Calculated properties

* fluorite-type tin(IV) oxide in Fm-3m: GGA-PBE formation enthalpy -1.39 eV per atom; vs measured: SnO2 (cassiterite, P42/mnm): formation enthalpy = -577.63 kJ/mol (298 K)
* Ir3NiSi4 in Pm: WC (remark: doubtful: it includes the strain energy of another functional's geometry) formation enthalpy -0.69 eV per atom
* Be4TeO7 in F-43m: MACE-MPA-0 (machine-learned potential) formation enthalpy -2.33 eV per atom
* ordered Hf0.5Zr0.5C in P4/mmm: PET-OMat-S (machine-learned potential) formation enthalpy -0.96 eV per atom
* VMoS3Se in P3m1: PBE+D3(BJ) formation enthalpy -0.93 eV per atom
* Si3CO8 in C2: GGA-PBE formation enthalpy -2.28 eV per atom
* NbW2VS8 in Pmm2: r2SCAN+rVV10 (remark: doubtful: it includes the strain energy of another functional's geometry) formation enthalpy -1.05 eV per atom
* ordered Zr0.75Ti0.25O2 in Amm2: SevenNet-l3i5 (machine-learned potential) formation enthalpy -3.18 eV per atom